Simulation summary

According to r2SCAN meta-GGA, the Al_i defect in thortveitite-type scandium pyrogermanate (space group C2/m, #12) (remark: with one Ge atom pushed out of its site) has an insertion voltage V_ins (one Al atom added) of 0.02 V and a relaxation volume of one Al interstitial of 7.5 Å³.
According to r2SCAN+U, the Al_i defect in Na2SrMnV2O8 (space group P21/c, #14) has an insertion voltage V_ins (one Al atom added) of 0.11 V, a relaxation volume of one Al interstitial of 12.5 Å³ and a net spin moment change of the simulation cell after inserting one aluminum atom of 1 μ_B.
At the r2SCAN+rVV10 level, the Al_i defect in In2Se2S (space group I41md, #109) (remark: may include the filling of a band) shows an insertion voltage V_ins (one Al atom added) of 0.05 V.
At the r2SCAN meta-GGA level, interstitial Al in Mg2InSbN4 (space group Pmn21) (remark: may include the filling of a band) shows an insertion voltage V_ins (one Al atom added) of -0.78 V.